Computed values

We ran r²SCAN on BiTiSbO6 (P-31c) and found that its m*_DOS (electrons) is 0.75 m₀, its N_C (300 K) is 1.6e+19 cm⁻³, its energy separation between the two lowest conduction bands is 0.20 eV, its hole effective mass is 0.63 m₀, its m_h* (DOS) is 0.62 m₀ and its effective density of states in the valence band at room temperature is 1.2e+19 cm⁻³.
When GeO2 (germanium oxide) (Ama2, #40) is calculated with r²SCAN, the m*_DOS (electrons) is 0.49 m₀, the N_C (300 K) is 8.7e+18 cm⁻³, the energy separation between the two lowest conduction bands is 1.63 eV, the hole effective mass is 12 m₀, the m_h* (DOS) is 9.3 m₀ and the effective density of states in the valence band at room temperature is 7.2e+20 cm⁻³.
When K3GaTe3 (P21/c, #14) is calculated with r2SCAN+rVV10, the m*_DOS (electrons) is 0.99 m₀, the N_C (300 K) is 2.5e+19 cm⁻³, the energy separation between the two lowest conduction bands is 0.38 eV, the hole effective mass is 2.3 m₀, the m_h* (DOS) is 3.6 m₀ and the effective density of states in the valence band at room temperature is 1.7e+20 cm⁻³.
When CaMg14CoO16 (P4/mmm) is calculated with r2SCAN+U, the m*_DOS (electrons) is 21 m₀, the N_C (300 K) is 2.4e+21 cm⁻³, the energy of the next same-spin conduction band above the lowest conduction band is 0.91 eV, the hole effective mass is 13 m₀, the m_h* (DOS) is 12 m₀ and the effective density of states in the valence band at room temperature is 9.8e+20 cm⁻³.
When PbFeBr5 (C2/c, #15) is calculated with r2SCAN+U+rVV10, the m*_DOS (electrons) is 13 m₀, the N_C (300 K) is 1.2e+21 cm⁻³, the energy of the next same-spin conduction band above the lowest conduction band is 0.00 eV, the hole effective mass is 0.68 m₀, the m_h* (DOS) is 2.1 m₀ and the effective density of states in the valence band at room temperature is 7.5e+19 cm⁻³.
We ran r2SCAN+rVV10 on Cs2CdI3Cl (Immm, #71) and found that its m*_DOS (electrons) is 0.49 m₀, its N_C (300 K) is 8.5e+18 cm⁻³, its energy separation between the two lowest conduction bands is 2.50 eV, its hole effective mass is 2.5 m₀, its m_h* (DOS) is 6.2 m₀ and its effective density of states in the valence band at room temperature is 3.8e+20 cm⁻³.
When Hf2TiNi4Sb4 (I-42m, #121) is calculated with r²SCAN, the m*_DOS (electrons) is 2.1 m₀, the N_C (300 K) is 7.9e+19 cm⁻³, the energy separation between the two lowest conduction bands is 0.00 eV, the hole effective mass is 0.65 m₀, the m_h* (DOS) is 1.9 m₀ and the effective density of states in the valence band at room temperature is 6.8e+19 cm⁻³.
When Na6SnO5 (I4mm, #107) is calculated with r²SCAN, the m*_DOS (electrons) is 0.36 m₀, the N_C (300 K) is 5.4e+18 cm⁻³, the energy separation between the two lowest conduction bands is 3.88 eV, the hole effective mass is 4.2 m₀, the m_h* (DOS) is 4.1 m₀ and the effective density of states in the valence band at room temperature is 2.1e+20 cm⁻³.
We ran r²SCAN on RbIF6 (R-3) and found that its m*_DOS (electrons) is 8.0 m₀, its N_C (300 K) is 5.7e+20 cm⁻³, its energy separation between the two lowest conduction bands is 0.10 eV, its hole effective mass is 12 m₀, its m_h* (DOS) is 15 m₀ and its effective density of states in the valence band at room temperature is 1.5e+21 cm⁻³.
When Al2CrF9 (P-3m1, #164) is calculated with r2SCAN+U, the m*_DOS (electrons) is 5.9 m₀, the N_C (300 K) is 3.6e+20 cm⁻³, the energy of the next same-spin conduction band above the lowest conduction band is 0.07 eV, the hole effective mass is 10 m₀, the m_h* (DOS) is 15 m₀ and the effective density of states in the valence band at room temperature is 1.5e+21 cm⁻³.
We ran r2SCAN+rVV10 on ordered PbTe0.5Se0.5 (R-3m, #166) and found that its m*_DOS (electrons) is 0.36 m₀, its N_C (300 K) is 5.3e+18 cm⁻³, its energy separation between the two lowest conduction bands is 0.78 eV, its hole effective mass is 0.15 m₀, its m_h* (DOS) is 0.39 m₀ and its effective density of states in the valence band at room temperature is 6e+18 cm⁻³.
When SrReF6 (R-3, #148) is calculated with r²SCAN, the m*_DOS (electrons) is 44 m₀, the N_C (300 K) is 7.2e+21 cm⁻³, the energy of the next same-spin conduction band above the lowest conduction band is 0.00 eV, the m_h* (DOS) is 40 m₀, the effective density of states in the valence band at room temperature is 6.3e+21 cm⁻³ and the spacing between the uppermost valence band and the next one of like spin is 0.01 eV.
When ordered Sr0.5Ca0.5GeO3 (C2/c, #15) is calculated with r²SCAN, the m*_DOS (electrons) is 0.44 m₀, the N_C (300 K) is 7.4e+18 cm⁻³, the energy separation between the two lowest conduction bands is 1.45 eV, the hole effective mass is 3.0 m₀, the m_h* (DOS) is 3.5 m₀ and the effective density of states in the valence band at room temperature is 1.7e+20 cm⁻³.
When K2Au2P2Se6 (C2/m) is calculated with r2SCAN+rVV10, the m*_DOS (electrons) is 0.62 m₀, the N_C (300 K) is 1.2e+19 cm⁻³, the energy separation between the two lowest conduction bands is 0.49 eV, the hole effective mass is 0.94 m₀, the m_h* (DOS) is 1.9 m₀ and the effective density of states in the valence band at room temperature is 6.4e+19 cm⁻³.
When SrCdAsI (R-3m, #166) is calculated with r2SCAN+rVV10, the m*_DOS (electrons) is 0.41 m₀, the N_C (300 K) is 6.5e+18 cm⁻³, the energy separation between the two lowest conduction bands is 0.42 eV, the hole effective mass is 0.87 m₀, the m_h* (DOS) is 1.9 m₀ and the effective density of states in the valence band at room temperature is 6.6e+19 cm⁻³.
When delafossite silver chromium dioxide is calculated with r2SCAN+U, the m*_DOS (electrons) is 1.2 m₀, the N_C (300 K) is 3.3e+19 cm⁻³, the energy of the next same-spin conduction band above the lowest conduction band is 0.64 eV, the hole effective mass is 4.3 m₀, the m_h* (DOS) is 14 m₀ and the effective density of states in the valence band at room temperature is 1.3e+21 cm⁻³.